Calculated properties

crystal; symmetry; system; functional; remark; result; measured
Sn2Si3Ge5; I-4m2, no. 119; -; PET-MAD-S 1.6 (machine-learned potential); -; lowest q = 0 optical phonon frequency ν_opt (minus sign if imaginary) 47.66 cm-1; -
InAlSb2; P-4m2; -; revTPSS; doubtful: it includes the strain energy of another functional's geometry; energy relative to the F-43m ordering -6.875 meV/atom; -
InGa2AlO6; Cm, no. 8; at 6 GPa; HSE06@PBE; -; theoretical energy band gap 3.8 eV; -
Pb6SnS7; R-3; -3% uniaxial strain along [11-20], other dimensions held; DFT (PBEsol); -; "average nearest-neighbor distance 2.871 Å; distance from sulfur to the closest atom in its first coordination shell 2.834 Å; d_max from S to its first coordination shell 2.968 Å"; -
Ta2O5; Cmmm; -1.5% uniaxial strain along [100]; HSE06@PBE; -; theoretical energy band gap 4.0 eV; unstrained Ta2O5 (phase not stated): band gap 3.9 eV
In2TeSe; -; two-dimensional (2D) nanosheet, +2.25% biaxial strain in its plane; r2SCAN meta-GGA; -; lowest q = 0 optical phonon frequency ν_opt (minus sign if imaginary) 35.23 cm-1; -
Zn2PBr; P-6m2, no. 187; -; DFT-LDA; -; V/N 21 A^3/atom; -
TlGaBi2; P4/mmm, no. 123; at 6 GPa; DFT (PBE); -; ΔV/V0 -11.02 %; -